Task: estimate the LAK on r2SCAN geometries result for an O atom (bonded to 1 In, 1 Ga and 2 Zn; to 2 In and 2 Zn without the defect; 3.49 Å from the defect) at an O vacancy (charge 0; the missing O was bonded to 1 In, 1 Ga and 2 Zn; nearest metals Ga at 1.5 Å, Zn at 1.8 Å, In at 2.3 Å, Zn at 2.6 Å and Ga at 3.4 Å) in amorphous phase of InGaZnO4 (270 K/ps quench) (remark: such values missed their lab check; a learned potential made the glass; the structure isn't a minimum in HSE06; includes a lasting rearrangement of the glass; the sign means little, as η is near 1).
Answer: ¹⁷O quadrupole coupling constant (C_Q) 1.73 MHz